We ran G0W0 from r²SCAN on SrY2Te3 (space group #194) (start: r²SCAN) and found that its lifetime of electrons at 2 eV by G0W0 is 3.1 fs, its inelastic mean free path of electrons at 2 eV by G0W0 is 0.8 nm and its inelastic mean free path of electrons at 5 eV by G0W0 is 0.4 nm.

We ran G0W0 from r²SCAN on WAl (space group #129) and found that its lifetime of electrons at 2 eV by G0W0 is 9.6 fs, its inelastic mean free path of electrons at 2 eV by G0W0 is 5.2 nm, its inelastic mean free path of electrons at 5 eV by G0W0 is 1.7 nm, its lifetime of holes at 2 eV by G0W0 is 5.3 fs and its inelastic mean free path of holes at 2 eV by G0W0 is 2.0 nm.

When Pt2Ag4Zn (space group #139) is calculated with G0W0 from r²SCAN, the lifetime of electrons at 2 eV by G0W0 is 11.7 fs, the inelastic mean free path of electrons at 2 eV by G0W0 is 13.9 nm, the inelastic mean free path of electrons at 5 eV by G0W0 is 3.2 nm, the lifetime of holes at 2 eV by G0W0 is 6.7 fs and the inelastic mean free path of holes at 2 eV by G0W0 is 1.9 nm.

When KSr2Ir (space group #166) (start: r²SCAN) is calculated with G0W0 from r²SCAN, the lifetime of electrons at 2 eV by G0W0 is 2.6 fs, the inelastic mean free path of electrons at 2 eV by G0W0 is 1.0 nm, the lifetime of holes at 2 eV by G0W0 is 2.2 fs, the inelastic mean free path of holes at 2 eV by G0W0 is 0.4 nm and the inelastic mean free path of electrons at 5 eV by G0W0 is 0.2 nm.

When Ti3Pd2InO (space group Fd-3m) (start: r²SCAN) is calculated with G0W0 from r²SCAN, the lifetime of electrons at 2 eV by G0W0 is 2.6 fs, the inelastic mean free path of electrons at 2 eV by G0W0 is 0.3 nm, the lifetime of holes at 2 eV by G0W0 is 4.3 fs, the inelastic mean free path of holes at 2 eV by G0W0 is 0.9 nm and the inelastic mean free path of electrons at 5 eV by G0W0 is 0.3 nm.

When Sn5Sb6 (space group Cmmm) (start: r²SCAN) is calculated with G0W0 from r²SCAN, the lifetime of electrons at 2 eV by G0W0 is 11.2 fs, the inelastic mean free path of electrons at 2 eV by G0W0 is 13.2 nm, the lifetime of holes at 2 eV by G0W0 is 7.4 fs, the inelastic mean free path of holes at 2 eV by G0W0 is 6.9 nm and the inelastic mean free path of electrons at 5 eV by G0W0 is 3.1 nm.

We ran G0W0 from r²SCAN on Ag2HgZn2 (space group #139) and found that its lifetime of electrons at 2 eV by G0W0 is 17.3 fs, its inelastic mean free path of electrons at 2 eV by G0W0 is 18.7 nm, its inelastic mean free path of electrons at 5 eV by G0W0 is 4.6 nm, its lifetime of holes at 2 eV by G0W0 is 15.1 fs and its inelastic mean free path of holes at 2 eV by G0W0 is 18.2 nm.

When ordered Mg0.5Hg0.5In (space group #123) is calculated with G0W0 from r²SCAN, the lifetime of electrons at 2 eV by G0W0 is 12.5 fs, the inelastic mean free path of electrons at 2 eV by G0W0 is 17.6 nm, the inelastic mean free path of electrons at 5 eV by G0W0 is 3.6 nm, the lifetime of holes at 2 eV by G0W0 is 9.4 fs and the inelastic mean free path of holes at 2 eV by G0W0 is 12.2 nm.

When MgAg2Sb (space group #139) is calculated with G0W0 from r²SCAN, the lifetime of electrons at 2 eV by G0W0 is 11.9 fs, the inelastic mean free path of electrons at 2 eV by G0W0 is 14.4 nm, the inelastic mean free path of electrons at 5 eV by G0W0 is 2.9 nm, the lifetime of holes at 2 eV by G0W0 is 9.6 fs and the inelastic mean free path of holes at 2 eV by G0W0 is 6.5 nm.

We ran G0W0 from r²SCAN on InS2 (space group #160) and found that its lifetime of electrons at 2 eV by G0W0 is 8.2 fs, its inelastic mean free path of electrons at 2 eV by G0W0 is 3.1 nm, its inelastic mean free path of electrons at 5 eV by G0W0 is 0.8 nm, its lifetime of holes at 2 eV by G0W0 is 1.7 fs and its inelastic mean free path of holes at 2 eV by G0W0 is 0.9 nm.

When 1T-NbS2 is calculated with G0W0 from r²SCAN, the lifetime of electrons at 2 eV by G0W0 is 2.1 fs, the inelastic mean free path of electrons at 2 eV by G0W0 is 0.7 nm, the inelastic mean free path of electrons at 5 eV by G0W0 is 0.7 nm, the lifetime of holes at 2 eV by G0W0 is 7.1 fs and the inelastic mean free path of holes at 2 eV by G0W0 is 3.3 nm.

When HgSb2 (space group #164) is calculated with G0W0 from r²SCAN, the lifetime of electrons at 2 eV by G0W0 is 7.9 fs, the inelastic mean free path of electrons at 2 eV by G0W0 is 10.1 nm, the inelastic mean free path of electrons at 5 eV by G0W0 is 2.6 nm, the lifetime of holes at 2 eV by G0W0 is 11.2 fs and the inelastic mean free path of holes at 2 eV by G0W0 is 9.9 nm.